DFT results

HSE06 predicts that P on Si's site next to interstitial C in 4H-SiC (P63mc) (4H polytype, charge +1, spin 1, on the hexagonal site of Si, about Cs symmetry, nucleus: C with 1 C at 1.36 Å and 2 Si at 1.79 Å, part of the defect and with the most spin) has an isotropic ¹³C hyperfine coupling a of 20.0 MHz, an axial ¹³C hyperfine coupling b (A∥ = a + 2b) of 27.6 MHz, a net spin on the atom (in its Voronoi cell) of 0.701 electrons, a net s spin on the atom (in its PAW sphere) of 0.018 electrons and a net p spin on the atom (in its PAW sphere) of 0.376 electrons.

HSE06 gives N on C's site next to a vacancy of C in C (Fd-3m) (charge -1, spin 1, about C3v symmetry, nucleus: C with 4 C at 1.54 to 1.56 Å, 2.45 Å from the atom with the most spin, mean of 6 alike) an isotropic ¹³C hyperfine coupling a of 14.7 MHz, an axial ¹³C hyperfine coupling b (A∥ = a + 2b) of 1.91 MHz, a net spin on the atom (in its Voronoi cell) of 0.029 electrons, a net s spin on the atom (in its PAW sphere) of 0.004 electrons and a net p spin on the atom (in its PAW sphere) of 0.018 electrons.